First-principles data

Calculations on Zr₅Sn₄ (P6₃/mcm, No. 193) with rSCAN yield a density of states N(E) averaged over approximately E_F ± 0.4 eV of 0.530 states/eV per atom.